DFT (PBEsol) predicts that a (11-20)-oriented surface of intermetallic MnFe (space group P-6m2) (4.9 Å thin film) (remark: doubtful) has an electronic density of states near the Fermi level (within about 0.2 eV) of 1.334 states/eV per atom, a degree of spin polarisation around E_F of -25.73 % and a highest spin moment of any atom of 2.748 μB.